Computed values

Crystal; Symmetry; System; Functional; Remark; Result
hexagonal GaN (P63mc) with Sn substituting for 2.78% of the N atoms (1.2×10²¹ cm⁻³); -; regularly spaced neutral dopants, constrained to the pristine r2SCAN cell, no SO coupling; r²SCAN; not checked against measurements; "v/v_0 of the valence band, unfolded, at the energy one hole per dopant would reach 0.95; retained spectral weight of the unfolded valence band at the energy corresponding to one hole per dopant 71 %; valence-band weight on Sn at the depth one hole per dopant would empty the band to 0.3 %; pristine-crystal projected weight of the VB on the substituted atom at the level one hole per dopant would reach 2.1 %"
clean, 2×1-reconstructed (001) face of silicon; -; band of the O-H stretch of OH bonded to Ge (one mode per cell) at the reacting site after the step H2O(g) → OH* + H* (at neighbouring atoms of two dimers in one row (bare Ge and bare Ge)), 2.4 nm² surface cell; PBEsol; "not checked against measurements; the product may have lower forms"; infrared intensity per cell for polarization perpendicular to the surface 3.3 km/mol
low-density amorphous InGaZnO4 (4.75 g/cm³); -; "O atom (bonded to 1 In, 1 Ga and 1 Zn; 2.98 Å from the defect) at an O vacancy (charge +2; the missing O was bonded to 2 In and 1 Ga; nearest metals Ga at 2.1 Å, In at 2.3 Å, In at 3.2 Å, In at 3.2 Å and Zn at 4.0 Å)"; LAK on r2SCAN geometries; "such values missed their lab check; a learned potential made the glass; includes a lasting rearrangement of the glass"; ¹⁷O quadrupolar coupling constant C_Q 5.44 MHz
a-Si2N2O slab carrying 1.7 NH2, 3.4 OH and 3.4 NH per nm² of surface; -; "etch step (*NH)(*O)Si(OH)2 + H2O(g) → (*O)Si(OH)3 + *NH2 (H2O breaking the Si-N back bond; once the site has reacted with 1 H2O), surface Si with pre-reaction bonds to O of 1.62, 1.63 and 1.66 Å and to N of 1.71 Å, of which the 1.71 Å one breaks, lateral cell area 1.18 nm²"; rev-vdW-DF2//r2SCAN+rVV10; "r2SCAN+rVV10 missed its lab check on barriers; its edge-sharing tetrahedra may be unusually reactive; one patch of a glass that a learned potential made; one site of one small amorphous model; the surface is metastable, as it has a lower form"; "barrier height ΔE‡ above the adsorbed pre-reaction complex 2.02 eV; TS energy relative to isolated reactants 1.29 eV; E_a,rev 0.43 eV"
a-InGaZnO (In:Ga:Zn = 4:1:1); -; "O atom (bonded to 2 In, 1 Ga and 1 Zn; 3.47 Å from the defect) at an O vacancy (charge 0; the missing O was bonded to 2 In, 1 Ga and 1 Zn; nearest metals Zn at 1.7 Å, Ga at 1.7 Å, In at 2.4 Å, In at 2.4 Å and Ga at 3.3 Å)"; LAK on r2SCAN geometries; "such values missed their lab check; a learned potential made the glass"; ¹⁷O quadrupolar coupling constant C_Q -2.59 MHz
alpha-quartz O2Si; -; (B_Si–K_i) defect complex, lowest-energy structure taken separately for each charge; HSE06; "depends on the cell's size; it may have changed its form; not checked against measurements"; "hydrostatic strain-induced shift in formation energy for charge state q = 0 at ΔV/V = +1.5% -79 meV; change in defect formation energy at -2% biaxial strain in the (001) plane for charge state 0 244 meV"
hydroxylated (001) face of monoclinic-phase HfO2 bearing 7.6 bridging OH groups per square nanometer; -; intact adsorbed BCl3, adsorbate coverage of 0.95 per nm²; r2SCAN on r2SCAN+rVV10 geometries; -; adsorbate-induced VL shift vs. the surface before adsorption 0.65 eV
4H-CSi; P63mc; (As_Si–P_C) defect complex, C_h–Si_k site pair, total magnetization 1 μ_B (q = +1) and 0 μ_B (q = 0); DD-r2SCAN + one-dimensional multiphonon theory with HSE06 coupling; "one charge is never the lowest (negative U); the same atoms are lower as another defect; from an extrapolated curve; near or past the s-wave limit, so it only shows fast capture; such values missed their lab check badly, and real capture can be far faster"; direct multiphonon electron capture cross-section at 300 K, charge state +1 1e-13 cm²
amorphous In-Ga-Zn oxide (In:Ga:Zn = 2:3:1); -; "In atom (neighbours O at 2.08, 2.11, 2.16, 2.40 and 2.60 Å; H at 1.80 Å; nearest metal Zn at 3.05 Å; 1.8 Å from the defect) at interstitial H (charge -1; as H on metal; nearest metals In at 1.8 Å, Zn at 1.9 Å, Ga at 2.3 Å, In at 2.6 Å and In at 3.5 Å)"; LAK on r2SCAN geometries; "such values missed their lab check, which had only other elements; a learned potential made the glass; usually not the lowest form at this charge; includes a lasting rearrangement of the glass"; "¹¹⁵In quadrupolar coupling constant C_Q -303 MHz; asymmetry parameter of the nuclear quadrupole interaction 0.75"
perovskite SrTiO3 with 1 Na for Sr and 1 Ta for Ti in 8 formula units; -; one quasi-random cell, stress-free, space group Cm, pseudocubic axes a ≤ b ≤ c; PBEsol on r2SCAN+rVV10 geometries; not checked against measurements; "average Born effective charge of O along the a axis -3.14 e; average Born effective charge of O along the b axis -3.14 e; average c-axis Born charge of oxygen -3.14 e"
wurtzite GaN; P63mc; (As_N–B_Ga) defect complex, overall spin moment 0 μB when the defect charge is +2, 1 μB when it is +1; HSE06; "one vibration describes it poorly; from an extrapolated curve; such barriers missed their lab check, and real ones can be far lower"; classical electron capture barrier at charge +2 from the configuration coordinate diagram 0.18 eV
one W atom adsorbed on two Ag monolayers grown pseudomorphically on Mo(110); -; -; PBEsol; "not checked against measurements; the adatom is metastable, as it's lower once it enters or rearranges the surface; it may sink or react before it hops; probably depends on the cell's size; the added element's arrangement is assumed"; "adatom migration barrier for hopping in the most favorable direction 0.408 eV; adatom migration barrier for hopping in the second most favourable direction 0.428 eV"
subsurface N_i beneath Al/Ni-terminated NiAl(110); -; weakest-bound of 4 N_ads per cell (5.7 nm⁻²) taken to its lowest-energy site with depth between 2.15 and 4.3 Å, the rest remaining N_ads; BEEF-vdW on rescaled rev-vdW-DF2 geometries; the same calculation in rev-vdW-DF2 missed its lab check on pure metals; ΔE relative to on-surface N 0.60 eV
reaction SiI* + H* → HI* + Si* on Co/Si-terminated CoSi2(110); -; -; optB88-vdW//rev-vdW-DF2; not checked against measurements; reaction energy E_rxn, non-interacting separate adsorbates 1.17 eV
amorphous ternary oxide containing gallium and zinc in a mole ratio of 1 to 1; -; Ga atom (bonded to 4 O at 1.80 to 1.84 Å), undefected host, quenched structure no. 8; r2SCAN with semicore states; "such values missed their lab check; a learned potential made the glass"; ⁷¹Ga quadrupole coupling constant (C_Q) -8.8 MHz
gas-phase ion-pair formation e⁻ + MnCp(NH2) → MnCp⁺ + NH2⁻ + e⁻; -; -; CCSD(T)//ωB97X-D3(BJ); not checked against measurements; thermochemical reaction threshold ΔE(0 K) 9.39 eV
the aqueous cleavage of the Si-O bond of SiF3-OB(OH)2 (a cluster model of borosilicate glass) by acid hydrolysis with H3O⁺; -; 3 further explicit waters, etchant at 1 mol/L, associative path; ωB97M-V/SMD//B3LYP-D4; "this method missed its lab check; the change with temperature is unreliable; probably too high, as the hydronium must stay beside the bond"; "log10 of the per-bond transition state theory rate in s⁻¹ at 80 °C in 1 M etchant 2.4; log10 of the per-bond transition state theory rate in s⁻¹ at 160 °C in 1 M etchant 2.2"
baddeleyite (O2Zr); -; Ge_Zr center, charge-neutral; PBEsol; -; "Ge self-force constant along the softest principal axis 14.9 eV/Å²; on-site force constant of Ge along the intermediate principal axis 19.2 eV/Å²; on-site spring constant k_max of germanium in the direction of greatest stiffness 23.0 eV/Å²"
amorphous Al2O3/monolayer MoS2 stack; -; "O atom (bonded to 1 S at 1.51 Å and 1 Al at 1.94 Å with an angle of 146°; 0.0 Å from the defect's centre; 0.1 Å into the amorphous Al2O3 from the interface) at an O dangling bond (backed by two Al) (charge +1; 0.1 Å into the amorphous Al2O3 from the interface) in a stack"; r2SCAN ΔSCF on HSE06+D3(BJ) geometries; "atoms' shifts narrowly missed their lab check; one small model of the interface; includes a wider rearrangement of the stack; atoms move off their sites; the defect has rebonded away from its first site"; O 1s CLS vs. the same atom with the defect absent 0.44 eV
SiO2 on Si(001) under 1.5% biaxial compression; -; "interstitial H (charge +1; 4.8 Å into the amorphous SiO2 from the interface; nearest its centre are H at 0.0 Å, O at 1.0 Å and O at 1.4 Å) in a stack"; PBEsol on HSE06 geometries; "atoms' shifts narrowly missed their lab check; one small model of the interface"; "defect-induced O 1s core-level binding-energy shift without final-state effects, for an individual atom 3.3 Å from the defect centre 1.06 eV; average initial-state O 1s BE shift due to the defect for 3 atoms 3.4 Å from its center 0.93 eV"
free-standing (101) slab of tetragonal (P42/nmc) Hf0.5Zr0.5O2 with 5 cation layers; -; hkl referred to a 3.6×3.6×5.2 Å cell, Hf/Zr alternating planes, each face with 1 × (2 N for 3 O) per 45 Å²; one-shot HSE06 on r2SCAN+rVV10 orbitals and geometries; "not checked against measurements; the bare film is only metastable; it may have no barrier to the lower form; only metastable"; "ΔE per 3 O → 2 N substitution (vs. bare film, NH3 in, H2O out, negative if favorable) 4.468 eV; ionization potential change ΔI compared with the bare slab (bulk valence band top to vacuum level, both faces averaged) -0.36 eV"
monolayer AlInSe2Te in the α-In2Se3 structure (bottom to top: Se-Al-Te-In-Se); -; reversed state with the fourfold cation uppermost, in-plane lattice held at the polar value, polar state having the fourfold cation beneath; HSE06 on r2SCAN+rVV10 geometries; not checked against measurements; calculated E_g 1.20 eV
the gas-phase dissociative electron attachment e⁻ + Sc(NMe2)2(OH) → Sc(NMe2)2⁻ + OH; -; -; r2SCAN-D4//ωB97X-D3(BJ); not checked against measurements; thermochemical reaction threshold ΔE(0 K) 4.97 eV
HfSiO4; I41/amd; Si on Hf's site next to Y on Hf's site, charge -2, spin 1/2, about C1 symmetry, nucleus: Y with 8 O at 2.18 to 2.39 Å, part of the defect, 3.2 Å from the atom with the most spin; DD-PBE0 on HSE06 geometries; -; net unpaired spin inside the atomic Voronoi polyhedron 0.000 electrons
pristine (111) facet of Pt; -; ordered monolayer of the thiol C11H24OS (R-SH → RS* + ½ H2, R = 11-hydroxyundecyl), surface density 5 molecules per nm², 1 in each cell; optB88-vdW on rev-vdW-DF2 geometries; "this kind of calculation missed its lab check; such changes were mostly too negative; noisy by about 0.05 eV"; work function difference (coated minus uncoated) -2.03 eV
polar Pca2₁ Hf0.5Zr0.5O2 containing Gd on 6.25% of cation sites together with compensating O-site vacancies on 1.56% of O sites; -; (001) thin film, in-plane biaxial strain +2%, one Hf15Zr15Gd2O63 quasirandom supercell, homogeneous ferroelectric switching along the Pbcm path in which O²⁻ penetrates the cation planes; HSE06 on r2SCAN+rVV10 geometries; not checked against measurements; polarization switching barrier 185.7 meV per formula unit
NTi; Fm-3m; vacancy-mediated gallium diffusion, on the N sublattice, in a pair with one N vacancy; PBEsol on r2SCAN geometries; the same calculation in r2SCAN missed its lab check; E_a for diffusion at constant c_v 2.77 eV
β-ZrF4(-111) slab; -; reaction Zr* + 4 F* + 2 NH3(g) → Zr vacancy + ZrF4(NH3)2(g) at a top Zr atom (originally bonded to 6 F), 1.80 nm² supercell; r2SCAN+rVV10; not checked against measurements; energy of the overall reaction per atom removed 0.83 eV
IrO2; P42/mnm; vacancy-mediated iron diffusion, substitutional on the Ir site, paired with an Ir vacancy, chemical potentials limited by the elemental phases or spontaneous vacancy formation, competing compounds neglected; optB86b-vdW on r2SCAN geometries; "the same calculation in r2SCAN missed its lab check; a saddle isn't fully relaxed; a lower path may be missing; diffusion in real samples may be far faster"; "activation energy of diffusion with equilibrium vacancies, Ir-rich 6.96 eV; activation energy of diffusion with equilibrium vacancies, O-rich 4.12 eV"
a shorted capacitor of polar (Pca21) Hf0.5Zr0.5O2 (111) between Ru(0001) electrodes; -; 6 cation planes thick, ordered alloy, hcp Ru strained to fit the film, abrupt single-domain model, polarization counted from cubic fluorite, with Mo in place of all the outermost cations and 1 O added for each outermost cation at its top interface; PBEsol with a finer k-mesh on r2SCAN+rVV10 geometries; not checked against measurements; energy difference between the two polarisation directions (upward minus downward) -0.63 J/m2
adsorbate-free anatase TiO2(101); -; "reaction Si2Cl6 → SiCl3* + SiCl3* (dissociative adsorption; SiCl3 = trichlorosilyl), cell area 1.16 nm²"; r2SCAN+rVV10; -; "TS bond length of the new Si-O bond 1.64 Å; TS bond length of the new Si-Ti bond 3.08 Å; Si-Si distance at the transition state (a bond that the reaction breaks) 3.00 Å"
AsB; F-43m; relaxed [100] tensile loading at a fixed hydrostatic pressure of 8 GPa, with the pressurized crystal as the stress and strain reference; r²SCAN; -; "strain enthalpy at 30% tensile strain 883.2 meV/atom; strain enthalpy at 32.5% tensile strain 1003.5 meV/atom; strain enthalpy at 35% tensile strain 1122.3 meV/atom; strain enthalpy at 37.5% tensile strain 1235.9 meV/atom"